{"formula": "beta-NaS", "sg": "P6_3/mmc, #194", "case": "neutral missing sodium atom (v(Na)) (site 2 of 2), +1% biaxial strain in the (0001) plane, 32-atom supercell", "xc": "DFT-PBEsol", "mean outward relaxation of the nearest neighbours around the defect [Å]": 0.015, "maximum displacement of a host atom from its unrelaxed position [Å]": 0.123}
{"formula": "monoclinic InGaAl2N4", "sg": "Pm, #6", "case": "neutral missing nitrogen atom (v(N)) (site 3 of 4), 32-atom supercell", "xc": "DFT-PBEsol", "mean outward relaxation of the nearest neighbours around the defect [Å]": 0.017, "maximum displacement of a host atom from its unrelaxed position [Å]": 0.080}